Computed values

Formula  Space group  Case  Theory  Result
CuNiBa2  #160  with the lattice vectors of Ba2PtCu  optPBE-vdW  density of states N(E) averaged over approximately EF ± 0.2 eV 0.936 states/eV per atom; mean Fermi speed 3.003 10⁵ m/s
Zr3Au  P4/mmm  -  HSE06  density of states N(E) averaged over approximately EF ± 0.2 eV 0.594 states/eV per atom; mean Fermi speed 3.184 10⁵ m/s
In2ZrY  #225  -  HSE06  density of states N(E) averaged over approximately EF ± 0.2 eV 1.006 states/eV per atom; mean Fermi speed 3.502 10⁵ m/s
RuMo3CN  Imm2  on the lattice of TiMo3CN  HSE06  density of states N(E) averaged over approximately EF ± 0.2 eV 0.385 states/eV per atom
GaPdHf2  #225  -  LDA  density of states N(E) averaged over approximately EF ± 0.2 eV 1.218 states/eV per atom
Hf5AlN4  I4/m  at 6 GPa  optB88-vdW  density of states N(E) averaged over approximately EF ± 0.2 eV 0.313 states/eV per atom
MgZrTa  Cmme  -  HSE06  density of states N(E) averaged over approximately EF ± 0.2 eV 0.790 states/eV per atom
Al3RhRu2  #65  -  PBEsol  density of states N(E) averaged over approximately EF ± 0.2 eV 0.664 states/eV per atom; ħω_p (directional average) 6.188 eV; mean ρ0 × λ over crystal directions 8.211 10⁻¹⁶ Ω m²
YIr2Sn  I4/mmm  -  r2SCAN+rVV10  density of states N(E) averaged over approximately EF ± 0.2 eV 0.216 states/eV per atom; mean Fermi speed 9.124 10⁵ m/s
AlY2C  #166  -  r²SCAN  density of states N(E) averaged over approximately EF ± 0.2 eV 0.624 states/eV per atom; mean Fermi speed 3.360 10⁵ m/s
Ir2Sc3Mg  #123  -  AM05  density of states N(E) averaged over approximately EF ± 0.2 eV 0.468 states/eV per atom
Ba2P  I41/amd  -  PBEsol  density of states N(E) averaged over approximately EF ± 0.2 eV 0.682 states/eV per atom; G_VRH 10.71 GPa; Hill Young's modulus EH 26.80 GPa; single-crystal elastic constant C11 55.98 GPa; single-crystal elastic constant C12 9.34 GPa; single-crystal elastic constant C13 8.73 GPa
SrCaSc2As2O2  Pm  -  N12  density of states N(E) averaged over approximately EF ± 0.2 eV 0.031 states/eV per atom
SnPd3  #59  with the lattice vectors of Cu3Sn  PBEsol  density of states N(E) averaged over approximately EF ± 0.2 eV 0.324 states/eV per atom
TaSnMnS6  #156  -  PBEsol+SOC  density of states N(E) averaged over approximately EF ± 0.2 eV 0.327 states/eV per atom; highest spin magnetic moment among all atomic sites 2.984 μB; largest orbital moment magnitude on any atom 0.002 μB
ZnPt5  #12  -  BEEF-vdW  density of states N(E) averaged over approximately EF ± 0.2 eV 0.963 states/eV per atom
Al2In2AsSb3  #160  with the lattice vectors of In2Al2PSb3  PBEsol  density of states N(E) averaged over approximately EF ± 0.2 eV 0.039 states/eV per atom
NbTa2Sb  #131  -  PBEsol  density of states N(E) averaged over approximately EF ± 0.2 eV 0.457 states/eV per atom; G_VRH 91.31 GPa; Hill Young's modulus EH 237.3 GPa; single-crystal elastic constant C11 372.0 GPa; single-crystal elastic constant C12 109.3 GPa; single-crystal elastic constant C13 114.9 GPa
Zn2IrCd  #119  -  PBEsol  density of states N(E) averaged over approximately EF ± 0.2 eV 0.338 states/eV per atom; mean Fermi speed 6.529 10⁵ m/s; G_VRH 35.59 GPa; Hill Young's modulus EH 99.12 GPa; single-crystal elastic constant C11 178.6 GPa; single-crystal elastic constant C12 171.5 GPa
SnAlPd  #216  -  MS-B86bl  density of states N(E) averaged over approximately EF ± 0.2 eV 0.318 states/eV per atom; mean Fermi speed 10.60 10⁵ m/s
ScHf3Zr2  P-62m  -  PBEsol  density of states N(E) averaged over approximately EF ± 0.2 eV 0.650 states/eV per atom; G_VRH 54.67 GPa; Hill Young's modulus EH 138.6 GPa; single-crystal elastic constant C11 174.6 GPa; single-crystal elastic constant C12 53.96 GPa; single-crystal elastic constant C13 63.42 GPa
ZnSc3C  #176  with the lattice vectors of Sc3ZnO  revTPSS  density of states N(E) averaged over approximately EF ± 0.2 eV 0.671 states/eV per atom
GaYCaSi  #38  -  HSE03  density of states N(E) averaged over approximately EF ± 0.2 eV 0.501 states/eV per atom
Zr2Ni2Sn  Cmmm  -  HISS  density of states N(E) averaged over approximately EF ± 0.2 eV 0.415 states/eV per atom